Simulation summary

NiPt₂O₆ (space group #162) was studied in r2SCAN meta-GGA, where its T_Curie equals 117 K, its T_MFA equals 145 K, its Curie–Weiss temperature equals 145 K and its width of the magnon spectrum equals 33 meV. Within r2SCAN meta-GGA, Ti₃Mn₂Cu (space group #123) is found to have a T_Curie of 1180 K, a T_MFA of 1550 K, a Curie–Weiss temperature of 1550 K and a width of the magnon spectrum of 481 meV. Within r2SCAN meta-GGA, BiGaTi2S6 (space group P21/m) is found to have a T_Curie of 44 K. Within r2SCAN meta-GGA, PbNiOsO₆ (space group #149) is found to have a T_Curie of 30 K, a T_MFA of 38 K, a Curie–Weiss temperature of 38 K, a width of the magnon spectrum of 14 meV, a spin wave stiffness parameter Dsw of 56 meV Å² and an exchange stiffness A of 0.38 pJ/m. MoPt₆Al (space group #123) was studied in r2SCAN meta-GGA, where its T_Curie equals 228 K. ScMnCuSi₂ (space group #119) was studied in r2SCAN meta-GGA, where its T_Curie equals 368 K, its T_MFA equals 525 K and its Curie–Weiss temperature equals 525 K. Sc₆GaBi₂ (space group #189) was studied in r2SCAN meta-GGA, where its T_Curie equals 502 K, its spin wave stiffness parameter Dsw equals 512 meV Å² and its exchange stiffness A equals 5.6 pJ/m. Within r2SCAN+U, EuPd₃S₄ (space group #223) is found to have a T_Curie of 31 K, a T_MFA of 40 K, a Curie–Weiss temperature of 40 K, a width of the magnon spectrum of 5.2 meV, a spin wave stiffness parameter Dsw of 17 meV Å² and an exchange stiffness A of 0.31 pJ/m. Within r2SCAN meta-GGA, Hf₂CrZn (space group #123) is found to have a T_Curie of 486 K, a T_MFA of 716 K, a Curie–Weiss temperature of 716 K and a width of the magnon spectrum of 473 meV. La₂FeCoSi₂ (space group #115) was studied in r2SCAN meta-GGA, where its T_Curie equals 324 K, its spin wave stiffness parameter Dsw equals 2440 meV Å² and its exchange stiffness A equals 2.5 pJ/m. Within r2SCAN meta-GGA, TiTaMn (space group Imma) is found to have a T_Curie of 550 K, a T_MFA of 668 K, a Curie–Weiss temperature of 668 K and a width of the magnon spectrum of 237 meV. Within r2SCAN meta-GGA, AgMnTeO₆ (space group #163) is found to have a T_Curie of 160 K, a T_MFA of 177 K, a Curie–Weiss temperature of 177 K and a width of the magnon spectrum of 55 meV.